[r2SCAN] Co21Ge2B6 [#225]: density = 8.59 g/cm³, energy above competing phases = 27 meV/atom, cohesive energy = 5.08 eV/atom, states at Fermi level = 0.78 per eV per atom
[r2SCAN] Sc39N34 [#164]: density = 4.12 g/cm³, energy above competing phases = 17 meV/atom, cohesive energy = 6.41 eV/atom, states at Fermi level = 0.16 per eV per atom
[r2SCAN] K3C6O2N8H [#15]: density = 2.20 g/cm³, energy above competing phases = 19 meV/atom, cohesive energy = 5.27 eV/atom
[r2SCAN+rVV10] AgNbO3 [P4mm]: density = 6.65 g/cm³, energy above competing phases = 27 meV/atom, cohesive energy = 5.79 eV/atom; vs experimental value: AgNbO3 (perovskite type): density 6.782 g/cm³ (X-ray cell volume)
[r2SCAN] Mn8Co13Sb8 [F-43m]: density = 8.73 g/cm³, energy above competing phases = 41 meV/atom, cohesive energy = 3.84 eV/atom, states at Fermi level = 0.36 per eV per atom
[r2SCAN] kesterite ZnCu2GeS4: density = 4.41 g/cm³, energy above competing phases = -6 meV/atom, cohesive energy = 3.69 eV/atom; vs experimental value: ZnCu2GeS4 (tetragonal): density 4.3561 g/cm³ (calculated from X-ray cell)
[r2SCAN] Al9Co2Ac [#191]: density = 4.69 g/cm³, energy above competing phases = -35 meV/atom, cohesive energy = 4.19 eV/atom, states at Fermi level = 0.30 per eV per atom
[r2SCAN] AlLuO3 [#206]: density = 7.39 g/cm³, energy above competing phases = 43 meV/atom, cohesive energy = 6.86 eV/atom; vs experimental value: AlLuO3 (perovskite, Pnma): density 8.34 g/cm³ (single crystal)
[r2SCAN] ZnIr2Ru3Si4 [#19]: density = 10.80 g/cm³, energy above competing phases = 45 meV/atom, cohesive energy = 5.88 eV/atom, states at Fermi level = 0.20 per eV per atom
[r2SCAN] Ni6YSi6 [#117]: density = 6.20 g/cm³, cohesive energy = 5.28 eV/atom, states at Fermi level = 0.269 per eV per atom
[r2SCAN+rVV10] Sc2O2Se [#194]: density = 4.70 g/cm³, energy above competing phases = -13 meV/atom, cohesive energy = 6.65 eV/atom
[r2SCAN] Y6Mg23H [Fm-3m]: density = 2.54 g/cm³, cohesive energy = 2.30 eV/atom, states at Fermi level = 0.642 per eV per atom